Computed values

[r²SCAN] ordered Hg0.5Cd0.25Zn0.25S in I-42m: r2SCAN Boltzmann-transport lattice thermal conductivity κl along the best-conducting direction at 300 K = 1.43 W m-1 K-1
[r²SCAN] Be2SnGeAs4 in I-4: r2SCAN Boltzmann-transport lattice thermal conductivity κl along the best-conducting direction at 300 K = 31.72 W m-1 K-1
[r2SCAN+rVV10] ordered Mg0.8Hg0.2S in R3m: r2SCAN Boltzmann-transport lattice thermal conductivity κl along the best-conducting direction at 300 K = 8.05 W m-1 K-1, isotope effect P = κ_pure/κ_nat − 1 on the lattice thermal conductivity at 300 K in vdW-corrected r2SCAN = 3.4 %
[r2SCAN+rVV10] Cd2TeSe in R3m: r2SCAN Boltzmann-transport lattice thermal conductivity κl along the best-conducting direction at 300 K = 3.44 W m-1 K-1
[r²SCAN] ordered Mg0.5Cd0.5O in R-3m: r2SCAN Boltzmann-transport lattice thermal conductivity κl along the best-conducting direction at 300 K = 9.04 W m-1 K-1
[r2SCAN+rVV10] Mg4CdTe5 in P3m1: r2SCAN Boltzmann-transport lattice thermal conductivity κl along the best-conducting direction at 300 K = 6.63 W m-1 K-1
[r²SCAN] ordered CaTe0.25Se0.75 in R3m, temperature: 300: r2SCAN Boltzmann-transport lattice thermal conductivity κl along the best-conducting direction at 300 K = 3.70 W m-1 K-1, mean κ_lat at 300 K with no phonon–isotope scattering (r2SCAN phonon BTE) = 3.11 W m-1 K-1, fractional four-phonon contribution to the inverse lifetime of heat-carrying phonons at 300 K from Boltzmann transport theory at the r2SCAN level = 12.9 %, MFP below which phonons contribute 50% of κ_lat at 300 K (r²SCAN, BTE) = 16.2 nm, BTE-calculated LTC along the a axis at 300 K using r2SCAN = 3.70 W m-1 K-1, lattice thermal cond. κ_latt ∥ b (T = 300 K, r2SCAN, Boltzmann eq.) = 3.70 W m-1 K-1
[r²SCAN] chalcopyrite NaPN2: r2SCAN Boltzmann-transport lattice thermal conductivity κl along the best-conducting direction at 300 K = 18.50 W m-1 K-1